{"formula": "SnGeSeTe", "sg": "Pm, no. 6", "case": "2D slab, 1 monolayer", "xc": "r2SCAN+rVV10", "formation energy [eV/atom]": -0.14}
{"formula": "Sb4S3Te3", "sg": "Cm, no. 8", "xc": "PET-OMAD-S+D3(BJ) (machine-learned potential)", "formation energy [eV/atom]": -0.21}
{"formula": "CaCo2As2", "sg": "I4/mmm", "xc": "DFT-LDA", "remark": "doubtful: it includes the strain energy of another functional's geometry", "formation energy [eV/atom]": -0.71}
{"formula": "HfWVIrO8", "sg": "Pmmm, no. 47", "xc": "DFT-LDA", "remark": "doubtful", "formation energy [eV/atom]": -2.57}
{"formula": "Nb2Mo2Se6TeS", "sg": "P3m1", "xc": "PBE+D3(BJ)", "formation energy [eV/atom]": -0.74}
{"formula": "Au-In-Sn compound Au2In3Sn", "sg": "R-3m, no. 166", "xc": "DFT (PBEsol)", "formation energy [eV/atom]": -0.24}
{"formula": "Hf2ZrSTe4Se", "sg": "Cm", "xc": "r2SCAN+rVV10", "remark": "doubtful: it includes the strain energy of another functional's geometry", "formation energy [eV/atom]": -1.23}
{"formula": "thallium indium gallium carbide Tl3InGa2C3", "sg": "P-62m, no. 189", "xc": "MACE-MPA-0 (machine-learned potential)", "remark": "doubtful: it relaxed to a cell whose proportions differ from the given one's by over 8%", "formation energy [eV/atom]": 0.76}
{"formula": "La2Pt3AuSn3Si", "sg": "P1, no. 1", "xc": "PET-OMat-S (machine-learned potential)", "formation energy [eV/atom]": -0.80}
{"formula": "Ru-Ni-Al compound RuNiAl3", "sg": "I4mm, no. 107", "xc": "DFT (PBEsol)", "formation energy [eV/atom]": -0.61}
{"formula": "Li2ZnGe2O6", "sg": "P2, no. 3", "xc": "MACE-MPA-0 (machine-learned potential)", "formation energy [eV/atom]": -1.89}
{"formula": "LiSrSbS3", "sg": "P21/c, no. 14", "xc": "MACE-MPA-0 (machine-learned potential)", "formation energy [eV/atom]": -1.17}
{"formula": "GeSi4C4Sn", "sg": "R3m, no. 160", "xc": "DFT (PBEsol)", "formation energy [eV/atom]": 0.26}
{"formula": "SnGeO4", "sg": "I-4m2, no. 119", "xc": "MACE-MPA-0 (machine-learned potential)", "formation energy [eV/atom]": -1.71}
{"formula": "zirconium tin oxide ZrSn3O8", "sg": "Fmm2, no. 42", "xc": "SevenNet-l3i5 (machine-learned potential)", "formation energy [eV/atom]": -1.72}
{"formula": "Fe-Co-Pt-Ni compound FeCoPt6Ni4", "sg": "I4/mmm, no. 139", "xc": "r2SCAN meta-GGA", "remark": "doubtful: it includes the strain energy of another functional's geometry", "formation energy [eV/atom]": -0.18}